Calculated properties

Q: What does r²SCAN give for HoCoNi2Be2 (Cmmm)?
A: The shear modulus of elasticity is 81 GPa and the elastic modulus is 204 GPa.

Q: What does r2SCAN+rVV10 give for R-3m SrSn2As2(0001) on P63/mmc BN(0001)?
A: The minimum atom–atom distance between film and substrate is 3.68 angstrom and the dipole potential step across the interface is 0.261 eV.

Task: estimate the r2SCAN+rVV10 result for Pnma SrHfO3(001) on R-3m Ba3Nb2O8(01-12).
Answer: ideal work of separation 1.32 J/m^2, minimum atom–atom distance between film and substrate 2.27 angstrom and dipole potential step across the interface 0.687 eV

Task: estimate the r2SCAN+rVV10 result for ScPt<sub>3</sub>(100) covered by TaC(100).
Answer: ideal work of separation 2.96 J/m^2, minimum atom–atom distance between film and substrate 2.28 angstrom and contact potential difference (CPD) -1.75 eV

Task: estimate the r2SCAN+rVV10 result for Fm-3m BaSe(100) on Fm-3m Na2Se(110).
Answer: ideal work of separation 0.656 J/m^2, minimum atom–atom distance between film and substrate 2.98 angstrom and dipole potential step across the interface -0.506 eV

Task: estimate the r2SCAN+rVV10 result for Li<sub>2</sub>O(111) covered by cubic TaN(100) (remark: this method failed a lab check: work of separation).
Answer: ideal work of separation 0.999 J/m^2

Q: What does r2SCAN+rVV10 give for t-ZrO<sub>2</sub>(101) covered by CoSi(111), coincidence cell 2 (remark: this method failed a lab check: work of separation)?
A: The ideal work of separation is 2.01 J/m^2.

Task: estimate the r2SCAN+rVV10 with HSE06 band edges result for a CoSi<sub>2</sub>(111) contact to Ca<sub>2</sub>Si(100) (remark: this method failed a lab check: a barrier's change between two metals on one substrate).
Answer: Schottky barrier height for electrons 0.662 eV and Schottky barrier height for holes 0.0143 eV

Q: What does r2SCAN+rVV10 with HSE06 band edges give for an YP(100) contact to In<sub>2</sub>O<sub>3</sub>(110) (remark: this method failed a lab check: a barrier's change between two metals on one substrate)?
A: The Schottky barrier height for electrons is -0.251 eV and the Schottky barrier height for holes is 2.85 eV.

Q: What does r2SCAN+rVV10 give for SrO(100) covered by Y<sub>3</sub>Ge<sub>4</sub>(001)?
A: The minimum atom–atom distance between film and substrate is 2.21 angstrom and the dipole potential step across the interface is 1.98 eV.

Q: What does r2SCAN+rVV10 with HSE06 band edges give for SrHfO<sub>3</sub>(010)/BaSrTi<sub>2</sub>O<sub>6</sub>(110) [perovskite (100)]?
A: The valence band offset (film relative to the substrate) is -0.410 eV and the conduction band offset (film relative to the substrate) is 2.03 eV.

Q: What does r2SCAN+rVV10 with HSE06 band edges give for F-43m ZnTe(110) on P2/c ScTaO4(110)?
A: The valence band offset (film relative to the substrate) is 3.38 eV and the conduction band offset (film relative to the substrate) is -0.377 eV.

Task: estimate the r2SCAN+rVV10 result for Na(111) covered by PtCoO<sub>2</sub>(0001), coincidence cell 4.
Answer: ideal work of separation 3.63 J/m^2, minimum atom–atom distance between film and substrate 2.13 angstrom and contact potential difference (CPD) 5.22 eV

Q: What does r²SCAN give for TiTaC (No. 164)?
A: The mean atomic volume is 13.5 Å³ per atom.

Task: estimate the PBE0 result for SrBeSiO<sub>4</sub> (No. 91).
Answer: PBE0 band gap 6.56 eV

Task: estimate the r2SCAN with HSE06 band edges result for a TiGe<sub>2</sub>/ZnS(110) stack (remark: this method failed a lab check: a barrier's change between two contacts on one III–V crystal; this method failed a lab check: a barrier's change between two nitrides or other such compounds on Si or Ge).
Answer: Schottky barrier height for electrons 1.31 eV and Schottky barrier height for holes 2.05 eV

Task: estimate the r2SCAN+rVV10 with HSE06 band edges result for V<sub>2</sub>MoO<sub>8</sub>(010)/t-HfO<sub>2</sub>(101).
Answer: valence band offset (film relative to the substrate) 0.305 eV and conduction band offset (film relative to the substrate) -4.05 eV

Task: estimate the r2SCAN+rVV10 result for Fm-3m LiBr(100) on Pbcn Rh2O3(100).
Answer: ideal work of separation 1.67 J/m^2, minimum atom–atom distance between film and substrate 1.90 angstrom and dipole potential step across the interface -0.525 eV

Task: estimate the r2SCAN+rVV10 with HSE06 band edges result for CaSnF<sub>6</sub>(01-12)/MgTiO<sub>3</sub>(0001).
Answer: valence band offset (film relative to the substrate) -4.59 eV and conduction band offset (film relative to the substrate) -1.88 eV

Task: estimate the r2SCAN with HSE06 band edges result for Ir<sub>3</sub>Pt on top of a-SiO<sub>2</sub> (remark: a learned potential made the glass; doubtful).
Answer: Schottky barrier height for holes 4.10 eV

Q: What does r2SCAN+rVV10 give for cubic CuI(111)A covered by Li<sub>2</sub>O(111)?
A: The ideal work of separation is 0.417 J/m^2, the minimum atom–atom distance between film and substrate is 1.94 angstrom and the dipole potential step across the interface is -1.33 eV.

Task: estimate the r2SCAN+rVV10 result for AlSb(100) covered by ThIr<sub>5</sub>(0001), coincidence cell 3.
Answer: minimum atom–atom distance between film and substrate 2.40 angstrom and dipole potential step across the interface 0.126 eV

Q: What does r²SCAN give for TiTaRe<sub>2</sub> (No. 225)?
A: The density is 16.00 g/cm³, the energy above the lowest-energy combination of other phases is -8 meV atom⁻¹, the cohesive energy is 7.44 eV per atom and the total density of states (TDOS) at E<sub>F</sub> is 0.49 per eV per atom.

Task: estimate the r²SCAN result for Zr<sub>2</sub>Ta<sub>2</sub>GaB<sub>6</sub> (No. 187).
Answer: density 9.15 g/cm³, energy above the lowest-energy combination of other phases 44 meV atom⁻¹, cohesive energy 6.97 eV per atom and total density of states (TDOS) at E<sub>F</sub> 0.25 per eV per atom

Q: What does r2SCAN+rVV10 give for In<sub>2</sub>O<sub>3</sub>(100) covered by Ta<sub>3</sub>Al<sub>2</sub>C(100)?
A: The minimum atom–atom distance between film and substrate is 1.77 angstrom.

Q: What does r2SCAN+rVV10 give for Pna21 MgSiN2(120) on Pmc21 AlGaN2(010) [wurtzite (10-10)], fit 4?
A: The ideal work of separation is 4.22 J/m^2, the minimum atom–atom distance between film and substrate is 1.78 angstrom and the dipole potential step across the interface is -0.622 eV.

Q: What does r2SCAN+rVV10 with HSE06 band edges give for the 2D heterostructure GaS/GaSe (remark: this method failed a lab check: barrier for holes)?
A: The valence band offset (bottom layer relative to the top layer) is 0.503 eV.

Q: What does r2SCAN+rVV10 with HSE06 band edges give for a tetragonal YSi<sub>2</sub>(001) contact to SrO(100), coincidence cell 2 (remark: this method failed a lab check: a barrier's change between two metals on one substrate)?
A: The Schottky barrier height for electrons is 1.55 eV and the Schottky barrier height for holes is 3.22 eV.

Q: What does r2SCAN with HSE06 band edges give for IrW on top of a-HfO<sub>2</sub> (remark: a learned potential made the glass; doubtful)?
A: The Schottky barrier height for holes is 3.62 eV.

Q: What does r2SCAN+rVV10 give for cubic CdSe(110) covered by AgInS<sub>2</sub>(101)?
A: The ideal work of separation is 0.461 J/m^2, the minimum atom–atom distance between film and substrate is 2.48 angstrom and the dipole potential step across the interface is 0.466 eV.

Task: estimate the r2SCAN+rVV10 result for the IrO<sub>2</sub>(110)/1L WSSe (S side down) junction.
Answer: unrelaxed W<sub>sep</sub> 0.652 J/m^2, monolayer–substrate separation 2.06 angstrom, work function Φ of the contact 6.06 eV and E<sub>vac</sub>(with sheet) − E<sub>vac</sub>(without sheet) -1.47 eV

Task: estimate the r2SCAN+rVV10 result for Fd-3m Ge(110) on Pm-3m SrZrO3(100), fit 4.
Answer: ideal work of separation 0.920 J/m^2, minimum atom–atom distance between film and substrate 1.88 angstrom and dipole potential step across the interface 1.93 eV